| crystal | symmetry | case | functional | result |
|---|---|---|---|---|
| Mn4GeS8 | - | (001) film, about 14 Å thick (on the ordered crystal's own axes), with O for the outermost S | PBEsol+DMFT | largest long-lived d-shell local moment in the paramagnetic state 4.332 μB; maximum instantaneous local moment of a d shell 4.416 μB |
| Ta2MoZn | P4/mmm | Ga substituting for Zn, 1 in 8 | HSE | substitution energy E_sub -0.67 eV |
| orthorhombic Ag-Cu-Al compound Ag2CuAl4 | Imm2, No. 44 | - | GGA-PBEsol | V/N 15.4 Å^3/atom |
| monoclinic ordered In0.25Ga0.25Al0.5P0.5Sb0.5 | Cm, No. 8 | (010) surface, 6.2 Å thin film | GGA-PBEsol | E_vac − E_VBM 5.03 eV |